Computed values

Calculations on the P_Si-Va_O complex in α-quartz silicon(IV) oxide (q = -1) with DFT-r2SCAN yield a net atomic charge from Bader analysis for one Si atom 3.1 Å from the center of the defect of 3.22 e, a net atomic charge from Bader analysis for one O atom 3.1 Å from the center of the defect of -1.62 e, a net atomic charge from Bader analysis for one Si atom 3.2 Å from the center of the defect of 3.22 e, a net atomic charge from Bader analysis for one Si atom 3.5 Å from the center of the defect of 3.21 e, a net atomic charge from Bader analysis for one O atom 3.5 Å from the center of the defect of -1.62 e and a q_Bader(O) averaged over 2 atoms 3.6 Å from the defect center of -1.62 e.